Simulation summary

At the hybrid DFT (HSE06) level, the neutral S_Pb defect (site 1 of 2) in orthorhombic Pb3SnS4 in Amm2, #38 (24 atoms/cell) shows a theoretical E_LUMO − E_HOMO of 0.579 eV, a net magnetic moment of the simulation cell (spin only) of 2 μ_B and a largest atomic spin magnetic moment of 0.663 μ_B. According to DFT (r2SCAN), the (110) face of tetragonal WFe5Al4 in P4/mmm, #123 (thickness t = 8.1 Å) has an electron work function of 4.5 eV. According to DFT (r2SCAN), cubic Co2AlSi in Fm-3m, #225 has a total magnetic moment per atom of 0.3 μB/atom. At the rVV10 level, monoclinic ScHfTe4 in P2/m, #10 shows a bulk modulus K of 31 GPa.